monoclinic HfO2, Mo substituting for Hf, spin-1 center in the -2 charge state, symmetry close to C1 by r²SCAN on HSE06 geometries (remark: this charge is never the stable one) → total spin population on the Hf atoms -0.10 electrons, total spin population on the Mo atoms 1.82 electrons, total spin population on the O atoms 0.28 electrons